Simulation summary

Within r2SCAN, NaSnBi2 in No. 123 (remark: doubtful: the cell and its end members may not have kept one structure) is found to have a NaSn3–NaBi3 mixing energy (Pm-3m endmembers as reference) of -7.583 meV atom⁻¹.